orthorhombic RhPt3Zn [Cmcm] by DFT (r2SCAN) => C44 86.7 GPa, C55 121 GPa, C66 110 GPa
AlSiP3 [Pnma] by DFT (r2SCAN) => energy separation ΔE to the next valence band 0.00 eV
hexagonal Nb9PdAs7 [P-6] by DFT (r2SCAN) => 4p orbital population per As atom (occupied states) 3.5, EF-referenced center of mass of the occupied As 4p partial DOS -4.50 eV
SrRu2Al10 [Cmcm] by DFT (r2SCAN) => average imaginary part of the interband relative permittivity (800–2500 nm) 29
monoclinic Dy5(BO3)2F9 [C2/c] by DFT (r2SCAN) => 5d orbital population per Dy atom (occupied states) 1.0, band center ε_5d − E_VBM of occupied Dy states -3.45 eV, 2p orbital population per B atom (occupied states) 1.0, band center ε_2p − E_VBM of occupied B states -4.18 eV, 2p orbital population per O atom (occupied states) 4.9, band center ε_2p − E_VBM of occupied O states -2.26 eV
monoclinic BaPtAs2 [Cm] by r2SCAN+rVV10 => Ba 5d partial density of states at the Fermi level per eV per Ba atom 0.10, Pt 5d partial density of states at the Fermi level per eV per Pt atom 0.036, As 4s partial density of states at the Fermi level per eV per As atom 0.016, As 4p partial density of states at the Fermi level per eV per As atom 0.093
monoclinic Na2Ge3P3 [C2/m] by DFT (r2SCAN) => B0 34 GPa
ThOs2Si2 [I4/mmm] by DFT (r2SCAN) => bare conduction-electron plasma energy Ep 4.30 eV, unscreened plasma energy (minimum over polarisation directions) 3.52 eV, position of the lowest plasmon resonance 17.77 eV, solar absorptance of an opaque sample 52 %, visible light transmittance of a 10 nm film 35 %, width of the hyperbolic region 0.00 eV
hexagonal La2MgC [P63/mmc] by DFT (r2SCAN) => B0 36 GPa
tetragonal La2Pd4AgGe3 [P-4m2] by DFT (r2SCAN) => C11 156 GPa, C12 71.9 GPa, C13 109 GPa, C33 141 GPa, C44 33.6 GPa, C66 12.0 GPa
monoclinic Tl2Zr2SnSe6 [C2/m] by r2SCAN+rVV10 => E_f -1.08 eV per atom
orthorhombic CdInCrO4 [Imma] by r2SCAN+U => magnetization M 0.00 μB per atom
orthorhombic Mg4Ni [Ibam] by DFT (r2SCAN) => bare conduction-electron plasma energy Ep 5.17 eV, unscreened plasma energy (minimum over polarisation directions) 4.37 eV, position of the lowest plasmon resonance 10.75 eV, −ε′/ε″ (633 nm) 0.86, solar absorptance of an opaque sample 23 %, visible light transmittance of a 10 nm film 21 %
cubic Ba2TbTaO6 [Fm-3m] by DFT (r2SCAN) (remark: 4f levels left out) => distance to the convex hull 0.0 meV per atom, crystal density 7.73 g/cc, spin-orbit-corrected formation energy per atom -3.455 eV per atom
RhPd2Ga8 [C2/m] by DFT (r2SCAN) => E_f -0.36 eV per atom
triclinic C18H12N2O6 [P-1] by r2SCAN+rVV10 => mean atoms-in-molecules (AIM) basin volume for C 10.3 Å³, mean atoms-in-molecules (AIM) basin volume for H 6.1 Å³, mean atoms-in-molecules (AIM) basin volume for O 15.8 Å³, mean atoms-in-molecules (AIM) basin volume for N 6.8 Å³
monoclinic Li2SmSbS4 [P2/m] by DFT (r2SCAN) => volume 21.0 Å³/atom
triclinic Ca4Fe9O17 [P1] by r2SCAN+U => C24 0.1 GPa, C25 -0.2 GPa, C26 -0.1 GPa, C34 -0.8 GPa, C35 -0.9 GPa, C36 0.3 GPa
rhombohedral Y8P3NSe3 [R-3m] by DFT (r2SCAN) => C11 156 GPa, C12 41.4 GPa, C13 53.9 GPa, C33 130 GPa, C44 65.5 GPa, C14 -19.7 GPa
monoclinic Cu3GeBr2F6 [C2/m] by DFT (r2SCAN) => volume 15.2 Å³/atom
ZrTiBr6 [P-1] by r2SCAN+U+rVV10 => calculated energy band gap 1.15 eV
CaPtP [P-6m2] by DFT (r2SCAN) => reflectance at 450 nm 43 %, reflectance at 550 nm 55 %, reflectance at 633 nm 59 %, reflectance at 650 nm 59 %
tetragonal La2Rh5As2 [P4/mmm] by DFT (r2SCAN) => E_f -0.84 eV per atom
VNi9Zn2 [P4/mmm] by DFT (r2SCAN) => width of the hyperbolic region 0.00 eV, average imaginary part of the interband relative permittivity (800–2500 nm) 68